{"formula": "Ta2TiC2Si", "sg": "I4mm, no. 107", "xc": "MACE-MPA-0 (machine-learned potential)", "formation energy from the elements [eV/atom]": -0.42}
{"formula": "Ba3ZrHf2O9", "sg": "P4/mmm, no. 123", "xc": "PBEsol", "formation energy from the elements [eV/atom]": -3.41}
{"formula": "Ge5SSe4", "sg": "R-3m", "xc": "PBEsol", "formation energy from the elements [eV/atom]": -0.24}
{"formula": "HgBa2FeO4", "sg": "P4/mmm, no. 123", "xc": "PBEsol", "formation energy from the elements [eV/atom]": -1.87}
{"formula": "MgZn4CdO6", "sg": "C2", "xc": "PBE+D3", "remark": "doubtful: it includes the strain energy of another functional's geometry", "formation energy from the elements [eV/atom]": -1.55}
{"formula": "Hf2TiS6", "sg": "C2/m", "xc": "MS2", "remark": "doubtful: it includes the strain energy of another functional's geometry", "formation energy from the elements [eV/atom]": -1.58}
{"formula": "beta-copper(I) iodide", "sg": "P63mc, no. 186", "measured": "CuI (marshite, F-43m): formation enthalpy = -67.8 kJ/mol (298 K)", "xc": "LDA", "remark": "doubtful: it includes the strain energy of another functional's geometry", "formation energy from the elements [eV/atom]": -0.34}
{"formula": "NbSeTe", "sg": "P-6m2, no. 187", "case": "P-6m2 ordering, 35% unlike pairs", "xc": "PET-OMat-S (machine-learned potential)", "remark": "doubtful: it includes the strain energy of another functional's geometry", "formation energy from the elements [eV/atom]": -0.61}